Simulation summary

RbTcN₂ [No. 227] / r2SCAN / ΔHf -0.29 eV/atom
Sc₂MgB₄N [No. 166] / r2SCAN / ΔHf -0.91 eV/atom
Hg3S2O7 [C2/c], no spin / rev-vdW-DF2 / ΔHf -0.97 eV/atom
CsTaB₂O₆ [No. 31] / r2SCAN+rVV10 / ΔHf -2.82 eV/atom
ScCoAl2 [Cmcm] / r2SCAN / ΔHf -0.51 eV/atom
CaBeSi2 [Cmcm], no spin / r2SCAN+rVV10 / ΔHf -0.30 eV/atom
GaSbSe [No. 164] / r2SCAN+rVV10 / ΔHf -0.39 eV/atom
Ta₂Ru₄CdSn [No. 123] / r2SCAN+rVV10 / ΔHf -0.36 eV/atom
Tl₂O (thallium(I) oxide) [No. 166] / r2SCAN+rVV10 / ΔHf -0.68 eV/atom; vs observed: formation enthalpy = -179 kJ/mol (298 K)
Cs₂CdCoO₄ [No. 82] / r2SCAN+U / ΔHf -1.32 eV/atom
Hf₂TiGeO₈ [No. 82] / r2SCAN / ΔHf -3.19 eV/atom
Cu₃Ga [No. 194] / r2SCAN / ΔHf -0.10 eV/atom
BaZn(CO₃)₂ [No. 167] / HSE06 / ΔHf -1.92 eV/atom
Cs₂GeH₃ [No. 156] / r2SCAN / ΔHf -0.14 eV/atom
Ca₂Th₂N₃ [No. 166] / optB86b-vdW / ΔHf -1.40 eV/atom
NaLi₇Zn₄Se₄S₄ [No. 156] / r2SCAN / ΔHf -1.22 eV/atom
CaCo6O12 [C2/c] / r2SCAN+U / ΔHf -1.23 eV/atom
Cu₄NiRh₂SnO₈ [No. 10] / r2SCAN+U / ΔHf -1.06 eV/atom
BaLaThAu3Bi4 [Cc] / r2SCAN / ΔHf -0.83 eV/atom
InSb2S4Cl [C2/m] / r2SCAN+rVV10 / ΔHf -0.62 eV/atom
NbSi₂N₄ [No. 194] / r2SCAN / ΔHf -1.15 eV/atom
Mg₂ZnO₃ [No. 139] / r2SCAN / ΔHf -2.50 eV/atom
Hg₃MoO₆ [No. 206] / r2SCAN+U / ΔHf -0.94 eV/atom
YBiZrO₄Se [No. 160] / r2SCAN+rVV10 / ΔHf -2.76 eV/atom